crystal; functional; remark; common logarithm of the rate constant of the forward reaction in s⁻¹ per site, at 200 °C and unit coverages; common logarithm of the rate constant of the forward reaction in s⁻¹ per site, at 300 °C and unit coverages; common logarithm of the rate constant of the forward reaction in s⁻¹ per site, at 400 °C and unit coverages; log10 of the reverse rate constant in s⁻¹ at 300 °C, per site at unit coverages
conversion of adsorbed CCHCHCHCHC and adsorbed oxygen into adsorbed CCHCHCCHC and adsorbed OH on Ru(0001); harmonic transition-state theory on optB88-vdW//rev-vdW-DF2; the same calculation in rev-vdW-DF2 missed its lab check on barriers; -1.0; 1.6; 3.4; 4.9